single Pt atom adsorbed at the B step edge (triangular microfacet) of Cu(111) by transition-state theory on PBEsol with r²SCAN+rVV10's prefactor (remark: the same calculation in r2SCAN+rVV10 missed its lab check on barriers; the adatom is metastable, as it's lower once it enters or rearranges the surface) → jump rate per path parallel to the step at its foot, 25 °C 900 s⁻¹, jump rate per path parallel to the step at its foot, 100 °C 67000 s⁻¹, jump rate per path parallel to the step at its foot, 250 °C 9e+06 s⁻¹, jump rate per path parallel to the step at its foot, 400 °C 1.4e+08 s⁻¹
single Rh adatom at a B-type step on Rh(111) by transition-state theory on r²SCAN+rVV10 with PBEsol's prefactor (remark: this method missed its lab check on barriers; the slab's magnetism may be an artefact) → jump rate per path parallel to the step at its foot, 25 °C 120 s⁻¹, jump rate per path parallel to the step at its foot, 100 °C 13000 s⁻¹, jump rate per path parallel to the step at its foot, 250 °C 2.7e+06 s⁻¹, jump rate per path parallel to the step at its foot, 400 °C 5.2e+07 s⁻¹
a single Ru adatom at an A step (with a square microfacet) of Ni(111) by transition-state theory on r²SCAN+rVV10 with RPBE's prefactor (remark: this method missed its lab check on barriers) → jump rate per path parallel to the step at its foot, 25 °C 290000 s⁻¹, jump rate per path parallel to the step at its foot, 100 °C 7.7e+06 s⁻¹, jump rate per path parallel to the step at its foot, 250 °C 3.2e+08 s⁻¹, jump rate per path parallel to the step at its foot, 400 °C 2.6e+09 s⁻¹
single Cu adatom at a close-packed step on vicinal Ir(100) by transition-state theory on PBEsol with r²SCAN+rVV10's prefactor (remark: the same calculation in r2SCAN+rVV10 missed its lab check on barriers) → jump rate per path parallel to the step at its foot, 25 °C 160 s⁻¹, jump rate per path parallel to the step at its foot, 100 °C 22000 s⁻¹, jump rate per path parallel to the step at its foot, 250 °C 5.7e+06 s⁻¹, jump rate per path parallel to the step at its foot, 400 °C 1.3e+08 s⁻¹
single Ti adatom at a close-packed step on vicinal Mo(110) by transition-state theory on RPBE with r²SCAN+rVV10's prefactor (remark: the same calculation in r2SCAN+rVV10 missed its lab check on barriers) → jump rate per path parallel to the step at its foot, 25 °C 73000 s⁻¹, jump rate per path parallel to the step at its foot, 100 °C 2.5e+06 s⁻¹, jump rate per path parallel to the step at its foot, 250 °C 1.4e+08 s⁻¹, jump rate per path parallel to the step at its foot, 400 °C 1.3e+09 s⁻¹
single Ag adatom at a B-type step on Ag(111) by transition-state theory on RPBE with r²SCAN+rVV10's prefactor (remark: the same calculation in r2SCAN+rVV10 missed its lab check on barriers) → jump rate per path parallel to the step at its foot, 25 °C 1.3e+08 s⁻¹, jump rate per path parallel to the step at its foot, 100 °C 8.5e+08 s⁻¹, jump rate per path parallel to the step at its foot, 250 °C 7.4e+09 s⁻¹, jump rate per path parallel to the step at its foot, 400 °C 2.4e+10 s⁻¹
a single Cu adatom at a B step (with a triangular microfacet) of Al(111) by transition-state theory on RPBE with r²SCAN+rVV10's prefactor (remark: the same calculation in r2SCAN+rVV10 missed its lab check on barriers) → jump rate per path parallel to the step at its foot, 25 °C 620000 s⁻¹, jump rate per path parallel to the step at its foot, 100 °C 1.4e+07 s⁻¹, jump rate per path parallel to the step at its foot, 250 °C 4.6e+08 s⁻¹, jump rate per path parallel to the step at its foot, 400 °C 3.2e+09 s⁻¹
lone Ni adatom at a square-microfaceted A step on Ru(0001) by transition-state theory on RPBE with PBEsol's prefactor (remark: the same calculation in r2SCAN+rVV10 missed its lab check on barriers) → jump rate per path parallel to the step at its foot, 25 °C 18 s⁻¹, jump rate per path parallel to the step at its foot, 100 °C 3800 s⁻¹, jump rate per path parallel to the step at its foot, 250 °C 1.7e+06 s⁻¹, jump rate per path parallel to the step at its foot, 400 °C 5.1e+07 s⁻¹
a single Cu adatom at a B step (with a triangular microfacet) of Au(111) by transition-state theory on PBEsol with r²SCAN+rVV10's prefactor (remark: the same calculation in r2SCAN+rVV10 missed its lab check on barriers) → jump rate per path parallel to the step at its foot, 25 °C 7e+07 s⁻¹, jump rate per path parallel to the step at its foot, 100 °C 5.6e+08 s⁻¹, jump rate per path parallel to the step at its foot, 250 °C 6e+09 s⁻¹, jump rate per path parallel to the step at its foot, 400 °C 2.2e+10 s⁻¹
a single Ru adatom at an A step (with a square microfacet) of Pt(111) by transition-state theory on r²SCAN+rVV10 with PBEsol's prefactor (remark: this method missed its lab check on barriers; the adatom is metastable, as it's lower once it enters or rearranges the surface; the slab's magnetism may be an artefact) → jump rate per path parallel to the step at its foot, 25 °C 0.024 s⁻¹, jump rate per path parallel to the step at its foot, 100 °C 18 s⁻¹, jump rate per path parallel to the step at its foot, 250 °C 36000 s⁻¹, jump rate per path parallel to the step at its foot, 400 °C 2.4e+06 s⁻¹